PBEsol predicts that trigonal CoAgCu [P3m1, no. 156] ((0001) plane strained biaxially by -4.5%) (remark: doubtful) has a mean in-plane stress σ∥ (positive = tensile) of -21.20 GPa.
PBE gives orthorhombic AuZn2Ga2 [Ccc2, no. 37] ((010) plane strained biaxially by -0.5%) (remark: doubtful) a mean in-plane stress σ∥ (positive = tensile) of -0.406 GPa.
PBE+D3(BJ) predicts that monoclinic Ga6SeS5 [Cm, no. 8] ((100) plane strained biaxially by +3%) has a mean in-plane stress σ∥ (positive = tensile) of 1.807 GPa.
r2SCAN gives rhombohedral AuAg3In [R3m, no. 160] ((0001) biaxial strain, ε∥ = +1.5%, ε⊥ = 0) a mean in-plane stress σ∥ (positive = tensile) of 2.609 GPa.
PBEsol gives tetragonal NaLaSn2O6 [I-42m, no. 121] ((110) plane strained biaxially by +2%) a mean in-plane stress σ∥ (positive = tensile) of 5.662 GPa.
PBE gives tetragonal YCu4Al8 [I4/mmm, no. 139] ((100) biaxial strain, ε∥ = +2%, ε⊥ = 0) (remark: doubtful) a mean in-plane stress σ∥ (positive = tensile) of 4.617 GPa.
rev-vdW-DF2 predicts that monoclinic PtPdSe4 [P2_1/c, no. 14] ((001) biaxial strain, ε∥ = +3%, ε⊥ = 0) has a mean in-plane stress σ∥ (positive = tensile) of 5.109 GPa.
PBE gives tridymite-type AlPO4 [P6_3mc, no. 186] ((0001) plane strained biaxially by +2.4%) a mean in-plane stress σ∥ (positive = tensile) of 5.029 GPa.
PBEsol predicts that monoclinic PbGe5 [P2_1, no. 4] ((001) plane strained biaxially by -2%) has a mean in-plane stress σ∥ (positive = tensile) of -2.475 GPa.
PBEsol gives monoclinic GeSi5N8 [Pm, no. 6] ((001) plane strained biaxially by -2%) a mean in-plane stress σ∥ (positive = tensile) of -9.223 GPa.
PBEsol gives beta-Ge3N4 ((0001) plane strained biaxially by +1.2%) a mean in-plane stress σ∥ (positive = tensile) of 4.807 GPa.
PBEsol predicts that tetragonal Ba2ZrTiO6 [P4/mmm, no. 123] ((001) biaxial strain, ε∥ = +3%, ε⊥ = 0) has a mean in-plane stress σ∥ (positive = tensile) of 10.24 GPa.
PBEsol predicts that monoclinic Ru2GeSi [P2_1, no. 4] ((001) biaxial strain, ε∥ = -3%, ε⊥ = 0) has a mean in-plane stress σ∥ (positive = tensile) of -17.42 GPa.
PBEsol predicts that fluorite-type CoSi2 ((001) plane strained biaxially by +0.75%) (remark: doubtful) has a mean in-plane stress σ∥ (positive = tensile) of 1.655 GPa.
PBE gives orthorhombic SnSi3Ge4 [Amm2, no. 38] ((001) biaxial strain, ε∥ = -3%, ε⊥ = 0) a mean in-plane stress σ∥ (positive = tensile) of -5.182 GPa.
LDA predicts that t-PtBi2 ((0001) plane strained biaxially by -3%) has a mean in-plane stress σ∥ (positive = tensile) of -3.807 GPa.
PBE gives rutile SnO2 ((110) plane strained biaxially by +1.2%) a mean in-plane stress σ∥ (positive = tensile) of 4.852 GPa.
PBE gives tetragonal SrHfO3 ((001) plane strained biaxially by +4.5%) a mean in-plane stress σ∥ (positive = tensile) of 11.53 GPa.
r2SCAN gives rhombohedral V3MoO6 [R3, no. 146] ((0001) plane strained biaxially by +2.4%) a mean in-plane stress σ∥ (positive = tensile) of 5.174 GPa.
PBEsol predicts that orthorhombic SrLaCuO4 [Cmmm, no. 65] ((001) plane strained biaxially by -1.6%) (remark: doubtful) has a mean in-plane stress σ∥ (positive = tensile) of -4.003 GPa.
PBE predicts that tetragonal PbCd2F6 [I4/mmm, no. 139] ((001) plane strained biaxially by +3%) has a mean in-plane stress σ∥ (positive = tensile) of 4.141 GPa.
PBEsol gives triclinic CuV2O6 [P-1, no. 2] ((010) biaxial strain, ε∥ = +1.5%, ε⊥ = 0) (remark: doubtful) a mean in-plane stress σ∥ (positive = tensile) of 3.206 GPa.
PBE gives rhombohedral ScGa2AlO6 [R3, no. 146] ((0001) biaxial strain, ε∥ = +3%, ε⊥ = 0) a mean in-plane stress σ∥ (positive = tensile) of 13.12 GPa.
r2SCAN gives monoclinic GeSi5 [Cm, no. 8] ((001) plane strained biaxially by +2.4%) a mean in-plane stress σ∥ (positive = tensile) of 4.490 GPa.
PBE gives Ge2N2O [Cmc21] (+2.4% biaxial strain in the (100) plane, other dimensions held) a mean in-plane stress σ∥ (positive = tensile) of 4.962 GPa.
PBE gives orthorhombic ReMoO6 [Cmmm, no. 65] ((100) plane strained biaxially by -0.75%) a mean in-plane stress σ∥ (positive = tensile) of -3.534 GPa.
r2SCAN gives ScCu2InO4 [P-3m1] (-3% biaxial strain in the (0001) plane) a mean in-plane stress σ∥ (positive = tensile) of -7.301 GPa.
PBEsol predicts that monoclinic Ti3GeO8 [Cm, no. 8] ((100) biaxial strain, ε∥ = +3%, ε⊥ = 0) has a mean in-plane stress σ∥ (positive = tensile) of 11.93 GPa.
PBE predicts that orthorhombic PdAuSn8 [C222, no. 21] ((100) plane strained biaxially by +1.5%) has a mean in-plane stress σ∥ (positive = tensile) of 0.925 GPa.
PBEsol gives Cd8Se5Te3 [P3m1] (-3% biaxial strain in the (0001) plane) a mean in-plane stress σ∥ (positive = tensile) of -2.391 GPa.
PBE gives tetragonal NiCu [I4_1/amd, no. 141] ((001) plane strained biaxially by +0.75%) (remark: doubtful) a mean in-plane stress σ∥ (positive = tensile) of 0.878 GPa.
PBE gives tetragonal Ba2TiSnO6 [P4mm, no. 99] ((001) plane strained biaxially by -2%) a mean in-plane stress σ∥ (positive = tensile) of -5.998 GPa.